DFT results

## Si<sub>2</sub>H<sub>6</sub> adsorbed on the silicon-terminated (112) face of tetragonal WSi<sub>2</sub> already covered with 8.0 chlorine atoms per square nanometer, slab cell with a surface area of 1.24 nm²
r2SCAN+rVV10//rev-vdW-DF2 results
remark: the same calculation in rev-vdW-DF2 missed its lab check on clean surfaces; the surface itself rearranges; the layer has a lower arrangement that the search missed; may include a further rebuilding of the surface
energy of adsorption (negative = exothermic): -0.31 eV
ΔE<sub>ads</sub> relative to the clean surface (positive = weaker adsorption): 0.07 eV